{"formula": "substitutional Re on the Ta site in amorphous Ta₅₀N₃₂O₁₈", "case": "site average", "xc": "r²SCAN", "remark": "a learned potential made the glass", "q_Bader(Re) [e]": 0.22, "Bader atomic volume of Re [Å³]": 16.6, "magnetic moment per Re atom [μB]": 0, "d_NN of Re [Å]": 2.04}